Calculated properties

Task: estimate the r²SCAN molecular dynamics result for a lattice O atom given an initial recoil energy in InGaZnO₄ (Ga/Zn-ordered layered cell with b shortest and c longest, coordinated by 2 Ga and 2 Zn, 182-atom cell, 0 K, kick direction [0.54 1 0.46], 52° off the closest bond direction, missing the In atom 4.6 Å downrange by 1.1 Å).
Answer: greatest kinetic energy of any other atom (after a recoil of 11.9 eV) 0.8 eV and greatest kinetic energy of any other atom (after a recoil of 13.1 eV) 1.2 eV

Task: estimate the r²SCAN molecular dynamics result for a lattice B atom given an initial recoil energy in BN in F4̄3m, cubic (184-atom simulation box at 0 K, 4 bonded N neighbours, impulse along [0.27 -0.77 1] at 48° to the direction towards one of them, B atom 2.5 Å forward along the recoil axis and 0.6 Å off it).
Answer: greatest kinetic energy of any other atom (after a recoil of 29.7 eV) 3.2 eV, greatest kinetic energy of any other atom (after a recoil of 32.6 eV) 3.9 eV, greatest kinetic energy of any other atom (after a recoil of 35.7 eV) 4.5 eV, greatest kinetic energy of any other atom (after a recoil of 42.8 eV) 6.1 eV, greatest kinetic energy of any other atom (after a recoil of 51.4 eV) 8.1 eV and greatest kinetic energy of any other atom (after a recoil of 61.6 eV) 10.3 eV

Task: estimate the r²SCAN molecular dynamics result for a lattice C atom given an initial recoil energy in SiC in P6₃mc, hexagonal (4H polytype, PKA on one of the inequivalent sites, coordinated by 4 Si, 192-atom supercell at 0 K, recoil direction about 3° from [101̄0] and 59° from the direction to a bonded neighbor, impact parameter 0.7 Å with the Si atom 3.5 Å ahead).
Answer: greatest kinetic energy of any other atom (after a recoil of 32.6 eV) 7.7 eV and greatest kinetic energy of any other atom (after a recoil of 35.7 eV) 9.0 eV

Q: What does r²SCAN molecular dynamics give for a lattice Sb atom given an initial recoil energy in Sb₂Te₃ (tetradymite structure, 6-fold coordinated by Te, 140-atom supercell at 0 K, r2SCAN+rVV10 lattice constants, recoil ~3° from [0001̄] and 49° from a bond direction, impact parameter 2.3 Å with the Sb atom 4.0 Å ahead)?
A: The greatest kinetic energy of any other atom (after a recoil of 4.8 eV) is 0.5 eV, the greatest kinetic energy of any other atom (after a recoil of 5.26 eV) is 0.5 eV, the greatest kinetic energy of any other atom (after a recoil of 5.76 eV) is 0.6 eV and the greatest kinetic energy of any other atom (after a recoil of 6.91 eV) is 0.6 eV.